{"compound": "MgLa2Ge2", "space_group": "P4/mbm", "system": "neutral Mg vacancy, 30-atom cell, from the pure elements", "method": "DFT-PBEsol", "formation energy [eV]": 1.75}
{"compound": "TaNbN", "space_group": "#164", "system": "neutral Nb self-interstitial (Nb_i), 24-atom supercell, elemental reference states", "method": "DFT-r2SCAN", "formation energy [eV]": 9.13}